Crystal; Symmetry; System; Method; Remark; Formation energy [eV per atom]; experiment
CsIF; I4/mmm, No. 139; -; HSE; -; -1.87; -
TaWMo₂; Immm, No. 71; -; r²SCAN+SOC; -; -0.10; -
Rh₂In₉; P2₁/c, No. 14; -; PET-OMAD-S (machine-learned potential); -; -0.24; -
Sc3GaO; Cmcm; -; HSE; -; -1.60; -
Ge3S2I2; C2/m; sheet, 1 layer; rVV10; -; -0.42; -
La₂AgCu; P4/mmm, No. 123; -; mBEEF; doubtful: it includes the strain energy of another functional's geometry; -0.26; -
ScZr2Rh4Zn; R-3m; -; BEEF-vdW; doubtful: it includes the strain energy of another functional's geometry; -0.83; -
V₂RhPd₂; I4/mmm, No. 139; -; r²SCAN+SOC; doubtful: it includes the strain energy of another functional's geometry; -0.33; -
Na₃LaCl₆; R-3, No. 148; -; HSE; -; -2.19; -
Y₂ZrAs₃; I4/mmm, No. 139; -; GGA-PBEsol; -; -1.43; -
Cd2SnPbP3Sb; P1; -; r²SCAN; -; -0.05; -
In₄Sb₃P; P-43m, No. 215; -; r²SCAN; -; -0.24; -
Sr₂CdSb₂; Cmc2₁, No. 36; -; GGA-PBEsol; -; -0.85; -
BaSrBi₂O₅; Pnma, No. 62; -; MACE-MPA-0 (machine-learned potential); -; -2.11; -
CeSn; P63/mmc; -; HSE; doubtful: it includes the strain energy of another functional's geometry; -0.36; -
Sr3Ta2O8; R-3m; -; LDA; -; -3.27; -
MnS₂O₆F₂; P-3, No. 147; -; r²SCAN+D3(BJ); -; -1.79; -
α-TiCl₃; R-3, No. 148; -; PET-OMat-S (machine-learned potential); doubtful: it includes the strain energy of another functional's geometry; -1.79; formation enthalpy -721.3 kJ/mol, or -1.869 eV/atom (α, 298 K)
CaCu₂P₂; P4/nmm, No. 129; -; r²SCAN; -; -0.62; -
CsIBrF; I4/mmm, No. 139; -; r²SCAN; -; -1.60; -
MgCo4Ge6; I-42m; -; SevenNet-l3i5 (machine-learned potential); -; -0.28; -
gersdorffite-Pca21 (NiAsS); -; -; r²SCAN; -; -0.39; -
stannite Cu2HgGeTe4; I-42m; -; GGA-PBEsol; -; -0.10; -
GaGeSe; R-3m, No. 166; 2D form, 1L nanosheet; SCAN+rVV10; doubtful: it includes the strain energy of another functional's geometry; -0.36; -
LaGaTeS; Pm, No. 6; -; GGA-PBEsol; -; -1.24; -
Mg4PtPdGe2; P-6m2; -; LDA; doubtful: it includes the strain energy of another functional's geometry; -0.55; -
MnNi₄Ge₆; I-42m, No. 121; -; GGA-PBEsol; -; -0.13; -
Zn2GeTe4; I-42m; -; PET-OMAD-S (machine-learned potential); -; -0.21; -
IrAgGe₂; Pmn2₁, No. 31; -; optB88-vdW; doubtful: it includes the strain energy of another functional's geometry; 0.09; -
YZrBi; I4/mmm, No. 139; -; r²SCAN+SOC; doubtful: it includes the strain energy of another functional's geometry; -0.67; -
WFePt₂; P4/mmm, No. 123; -; MACE-MPA-0 (machine-learned potential); -; -0.23; -
Sr₂ZnPAs; Cmc2₁, No. 36; -; GAM; doubtful: it includes the strain energy of another functional's geometry; -0.51; -